DFT results

Crystal  Symmetry  Functional  max. long-lived d moment (PM state) [μ_B]  max. d-shell μ<sub>inst</sub> [μ_B]
CoAg<sub>7</sub>  Fmmm  PBEsol+DMFT  1.852  1.943